DFT results

## AgInSeTe (R3m)
PET-OMat-S (machine-learned potential) results
elastic stiffness coefficient c44: 6.05 GPa
Poisson's ratio (Voigt–Reuss–Hill average): 0.360
longitudinal acoustic velocity (polycrystalline average): 2.921 km s⁻¹
polycrystalline shear wave velocity: 1.366 km s⁻¹
Debye temperature derived from elastic moduli: 144.1 K

## Ga2AlBSb4 (P-42m)
PET-OMAD-S (machine-learned potential) results
elastic stiffness coefficient c44: 36.93 GPa
Poisson's ratio (Voigt–Reuss–Hill average): 0.283
hardness (Vickers, empirical estimate): 4.450 GPa
longitudinal acoustic velocity (polycrystalline average): 4.256 km s⁻¹
polycrystalline shear wave velocity: 2.342 km s⁻¹
Debye temperature derived from elastic moduli: 263.5 K

## hexagonal AlZnHf₄C₂ (#187)
SevenNet-0 (machine-learned potential) results
elastic stiffness coefficient c44: 48.91 GPa
Poisson's ratio (Voigt–Reuss–Hill average): 0.319
longitudinal acoustic velocity (polycrystalline average): 4.335 km s⁻¹
polycrystalline shear wave velocity: 2.236 km s⁻¹
Debye temperature derived from elastic moduli: 291.1 K

## rhombohedral ZnAuNiSr (#160)
MACE-MPA-0 (machine-learned potential) results
elastic stiffness coefficient c44: 13.95 GPa
Poisson's ratio (Voigt–Reuss–Hill average): 0.299
longitudinal acoustic velocity (polycrystalline average): 3.281 km s⁻¹
polycrystalline shear wave velocity: 1.756 km s⁻¹
Debye temperature derived from elastic moduli: 207.2 K

## rhombohedral Al₂Zn₃Te₆ (#146)
MACE-MPA-0 (machine-learned potential) results
elastic stiffness coefficient c44: 15.62 GPa
Poisson's ratio (Voigt–Reuss–Hill average): 0.273
longitudinal acoustic velocity (polycrystalline average): 3.438 km s⁻¹
polycrystalline shear wave velocity: 1.921 km s⁻¹
Debye temperature derived from elastic moduli: 201.5 K

## tetragonal GeSi₄C₄Sn (#82)
PET-OMat-S+D3(BJ) (machine-learned potential) results
elastic stiffness coefficient c44: 154.0 GPa
Poisson's ratio (Voigt–Reuss–Hill average): 0.193
hardness (Vickers, empirical estimate): 18.45 GPa
longitudinal acoustic velocity (polycrystalline average): 8.466 km s⁻¹
polycrystalline shear wave velocity: 5.224 km s⁻¹
Debye temperature derived from elastic moduli: 728.9 K

## rhombohedral FeKF₆ (#166)
B3LYP results
elastic stiffness coefficient c44: 5.98 GPa
maximum atom-resolved spin moment: 2.534 μ_B
Poisson's ratio (Voigt–Reuss–Hill average): 0.337
longitudinal acoustic velocity (polycrystalline average): 2.804 km s⁻¹
polycrystalline shear wave velocity: 1.390 km s⁻¹
Debye temperature derived from elastic moduli: 187.8 K

## hexagonal SnCuLa (#186)
PET-MAD-S 1.6 (machine-learned potential) results
remark: doubtful: it relaxed to a cell whose proportions differ from the given one's by over 8%
elastic stiffness coefficient c44: 35.53 GPa
Poisson's ratio (Voigt–Reuss–Hill average): 0.283
longitudinal acoustic velocity (polycrystalline average): 3.923 km s⁻¹
polycrystalline shear wave velocity: 2.158 km s⁻¹
Debye temperature derived from elastic moduli: 244.6 K

## rhombohedral ZrMgN₂ (#166)
r2SCAN meta-GGA results
elastic stiffness coefficient c44: 100.6 GPa
maximum zone-centre vibrational frequency of the computational cell: 643.0 cm⁻¹
Poisson's ratio (Voigt–Reuss–Hill average): 0.215
longitudinal acoustic velocity (polycrystalline average): 8.438 km s⁻¹
polycrystalline shear wave velocity: 5.083 km s⁻¹
Debye temperature derived from elastic moduli: 742.6 K

## cubic ZnAg₂Sc (#225)
HISS results
elastic stiffness coefficient c44: 47.80 GPa
Poisson's ratio (Voigt–Reuss–Hill average): 0.368

## Ba4Zn (I4/mmm)
PET-OMAD-S (machine-learned potential) results
elastic stiffness coefficient c44: 9.60 GPa
Poisson's ratio (Voigt–Reuss–Hill average): 0.168
longitudinal acoustic velocity (polycrystalline average): 2.223 km s⁻¹
polycrystalline shear wave velocity: 1.404 km s⁻¹
Debye temperature derived from elastic moduli: 127.5 K

## hexagonal GaInTi₆ (#187)
MACE-MPA-0 (machine-learned potential) results
elastic stiffness coefficient c44: 51.58 GPa
Poisson's ratio (Voigt–Reuss–Hill average): 0.417
longitudinal acoustic velocity (polycrystalline average): 5.098 km s⁻¹
polycrystalline shear wave velocity: 1.926 km s⁻¹
Debye temperature derived from elastic moduli: 251.6 K

## cubic AlCuPtTi (#216)
DFT (PBEsol) results
elastic stiffness coefficient c44: 99.62 GPa
Poisson's ratio (Voigt–Reuss–Hill average): 0.384

## Pt3Ni2Ag (P4/mmm)
r2SCAN meta-GGA results
remark: doubtful
elastic stiffness coefficient c44: 85.31 GPa
Poisson's ratio (Voigt–Reuss–Hill average): 0.340
longitudinal acoustic velocity (polycrystalline average): 4.347 km s⁻¹
polycrystalline shear wave velocity: 2.140 km s⁻¹
Debye temperature derived from elastic moduli: 295.7 K

## tetragonal Zn₂CuMgSe₄ (#121)
MACE-MPA-0 (machine-learned potential) results
elastic stiffness coefficient c44: 25.00 GPa
Poisson's ratio (Voigt–Reuss–Hill average): 0.341
longitudinal acoustic velocity (polycrystalline average): 3.987 km s⁻¹
polycrystalline shear wave velocity: 1.959 km s⁻¹
Debye temperature derived from elastic moduli: 226.2 K

## Ga2SnTe (I-42d)
PET-MAD-S 1.6 (machine-learned potential) results
elastic stiffness coefficient c44: 28.97 GPa
Poisson's ratio (Voigt–Reuss–Hill average): 0.265
longitudinal acoustic velocity (polycrystalline average): 3.620 km s⁻¹
polycrystalline shear wave velocity: 2.047 km s⁻¹
Debye temperature derived from elastic moduli: 217.8 K